DFT results

Q: What does r²SCAN give for intermetallic HfZrRu2 (Fm-3m)?
A: The absorptive part of the interband relative permittivity at 3 eV is 18 and the absorptive part of the interband relative permittivity at 5 eV is 15.

Task: estimate the r²SCAN result for InRh4S8 (indium rhodium sulfide) (F-43m).
Answer: In 5s partial density of states at the Fermi level per eV per In atom 0.003, In 5p partial density of states at the Fermi level per eV per In atom 0.009, Rh 4d partial density of states at the Fermi level per eV per Rh atom 1.03 and S 3p partial density of states at the Fermi level per eV per S atom 0.60

Q: What does r²SCAN give for Hf4GaP (hafnium gallium phosphide) (P4/mcc)?
A: The Drude plasma frequency is 3.32 eV, the rms electron group velocity at E_F is 4.63 ×10⁵ m/s, the ρ_0λ product is 23.1 ×10⁻¹⁶ Ω m², the minimum plasma energy ħω_p is 2.53 eV, the ω_p,max is 4.50 eV and the product of bulk resistivity and mean free path (ρ_0λ) along the optimal axis is 13.9 ×10⁻¹⁶ Ω m².

Task: estimate the r2SCAN+rVV10 result for Li2HgSI2 (Cmc2_1).
Answer: 5d orbital population per Hg atom (occupied states) 9.9, VBM-referenced center of mass of the occupied Hg 5d partial DOS -5.93 eV, 3p orbital population per S atom (occupied states) 5.0, 5p orbital population per I atom (occupied states) 5.7 and VBM-referenced center of mass of the occupied I 5p partial DOS -0.90 eV